Computed values

sodium lithium niobium oxide NaLiNb$_2$O$_6$ [#146], fluorine at the oxygen position (site 2 of 2), 8.33% F | HSE06@PBE | calculated widest DOS gap near the Fermi level E$_F$ 3.806 eV | calculated E$_{LUMO}$ − E$_{HOMO}$ 1.257 eV | total magnetic moment per cell 1 Bohr magnetons | maximum spin magnetic moment on a single atom 0.354 Bohr magnetons